{"formula": "gaseous SiMe2(OEt)", "case": "name: ethoxodimethylsilicon", "xc": "ωB97M-V//ωB97X-D3(BJ)", "E(cation, optimized) − E(cation, neutral geometry) [eV]": -1.26, "energy change on structural relaxation of the anion after vertical electron attachment [eV]": -0.62}
{"formula": "3R-InSe", "case": "substitutional Cl on the Se site, substitutional 3a site bonded to 3 In, mean bond length at the site 2.65 Å, atoms exchanged with the pure elemental phases", "xc": "r²SCAN+rVV10 with HSE06 band edges", "remark": "not checked against measurements", "defect formation energy with E_F halfway between the VBM and CBM [eV]": -0.13, "stable charge state q at midgap E_F [e]": 1}
{"formula": "CaCu2Ge2", "sg": "#139", "case": "(001) single crystal, transport along [100], fully diffuse surface scattering (p = 0)", "xc": "r²SCAN + a Boltzmann size-effect model", "remark": "not checked against measurements; its bulk resistivity comes from a calculation that missed its lab check", "electrical resistivity as a 5 nm thin film at 295 K [μΩ-cm]": 24.3, "electrical resistivity as a 10 nm thin film at 295 K [μΩ-cm]": 18.7, "electrical resistivity as a 20 nm thin film at 295 K [μΩ-cm]": 15.3}
{"formula": "gaseous Si(NHtBu)⁻", "case": "anion of: (tert-butylamido)silicon", "xc": "ωB97M-V//ωB97X-D3(BJ)", "remark": "a ground state's spin is unsure; the ion is at best metastable", "ground-state spin multiplicity (2S + 1)": 3}
{"formula": "F/Ge(100) adatom system (clean substrate, p(2×2) asymmetric-dimer model)", "case": "adsorbate density 0.78 nm^-2", "xc": "RPBE-D3//r²SCAN+rVV10", "remark": "the same calculation in r2SCAN+rVV10 missed its lab check", "adsorption energy (negative if bound) [eV]": -4.19, "adsorption energy using one-half the total energy of free F2 as the zero [eV]": -3.21}
{"formula": "aqueous cleavage of the Ge-N bond of Ge(OH)3-NHGeH3 (a cluster model of germanium oxynitride) by F⁻", "case": "associative pathway, 3 additional explicit waters, etchant concentration 1 mol/L", "xc": "LC-ωPBE-D3(BJ)/SMD//B3LYP-D4", "remark": "this method missed its lab check; in ωB97M-V/SMD it lies below a neighboring minimum, so is no barrier from that side", "free energy of the third activated complex (H transfer) relative to the sum of the individual reactant free energies at 25 °C [kJ mol⁻¹]": 49.4}
{"formula": "gaseous NbF3⁻", "case": "doublet, anion of: niobium trifluoride", "xc": "ωB97M-V//ωB97X-D3(BJ)", "remark": "a ground state's spin is unsure", "electronic energy difference E(quartet) − E(doublet) [eV]": 0.07}
{"formula": "Y–O bond cleavage in YCl2(H2O)-OY(OH)2(H2O) (a cluster model of Y2O3) by HF2⁻ in aqueous solution", "case": "3 added explicit waters, c(etchant) = 1 mol/L, via initial addition of the new group to the metal", "xc": "PBE0-D3(BJ)/SMD//B3LYP-D4", "remark": "this method missed its lab check; the metal has fewer neighbors than in many solids, so may react far more easily than its film; the metal may hold too few waters; ωB97M-V's barriers on metals are below measured ones; forms with a further bridge, which can be much lower, were left out", "Gibbs energy of activation at 25 °C taken as the largest increase from the reactants or any preceding minimum [kJ mol⁻¹]": 42.1, "log10 of the per-bond transition state theory rate in s⁻¹ at 25 °C in 1 M etchant": 5.4}
{"formula": "ionizing collision of an electron with a free ReF4 molecule producing ReF3 + F⁺ + 2e", "xc": "CCSD(T)//ωB97X-D3(BJ)", "remark": "not checked against measurements", "0 K thermochemical threshold energy [eV]": 21.93}
{"formula": "aqueous-phase oxidative attack of H2O2 on the Ge–Ge bond of a GeH2(GeH3)-GeH3 cluster representing germanium", "case": "oxidation in a single elementary step, 1 molar etchant, 3 more waters included explicitly", "xc": "DLPNO-CCSD(T)/CBS//B3LYP-D4 plus ωB97M-V/SMD solvation", "remark": "this method missed its lab check; the change with temperature is unreliable; B3LYP-D4 and ωB97M-V disagree, so the saddle may be misplaced; ωB97M-V's barriers for Ge and SiGe are far above those from measured etch rates", "log10 of the per-bond transition state theory rate in s⁻¹ at 80 °C in 1 M etchant": -12.2}
{"formula": "amorphous Al2O3 film on amorphous InGaZnO4", "case": "added N atom (bonded to 1 H at 1.01 Å, 1 Al at 1.82 Å, 1 Ga at 1.98 Å and 1 In at 2.21 Å; 0.7 Å into the amorphous InGaZnO4 from the interface) at an O vacancy with added NH (charge 0; 1.2 Å into the amorphous InGaZnO4 from the interface) in a stack", "xc": "r²SCAN ΔSCF on HSE06 geometries", "remark": "atoms' shifts narrowly missed their lab check; one small model of the interface", "N 1s binding energy relative to the valence band maximum of amorphous InGaZnO4, calibrated to one measured peak [eV]": 395.33}
{"formula": "Al(CH3)2F adsorbed on W(110)", "xc": "rev-vdW-DF2", "remark": "this method missed its lab check; a bond is so stretched that an adsorbate may be little more than its pieces; some starts fell apart, so it may be short-lived", "adsorption energy E_ads (negative = bound) [eV]": -1.97, "ΔE_form (ref. Al(s), CH4(g), HF(g), H2(g)) [eV]": -2.07}